Simulation summary

When an isolated Cu adatom on a monolayer of Co grown pseudomorphically on Cu(111) is calculated with DFT-PBEsol (remark: the same calculation in r2SCAN+rVV10 missed its lab check on metal adatoms; the added element's arrangement is assumed), the adsorption energy relative to the free atom (negative = bound) is -3.566 eV.

When a single Cu adatom on the Mo(110) surface alloy with 25 at.% Sn in the outermost layer is calculated with DFT-PBEsol (remark: the same calculation in r2SCAN+rVV10 missed its lab check on metal adatoms; the added element's arrangement is assumed), the adsorption energy relative to the free atom (negative = bound) is -3.474 eV.

When a single Ru adatom on Ru(0001) with Al in a quarter of its top layer is calculated with r2SCAN+rVV10 (remark: this method missed its lab check on metal adatoms; functionals disagree on its spin; the slab's magnetism may be an artefact; the added element's arrangement is assumed), the adsorption energy relative to the free atom (negative = bound) is -5.177 eV.

When a single copper adatom on tantalum (110) subjected to 3% in-plane biaxial compression is calculated with RPBE (remark: the same calculation in r2SCAN+rVV10 missed its lab check on metal adatoms), the adsorption energy relative to the free atom (negative = bound) is -3.306 eV.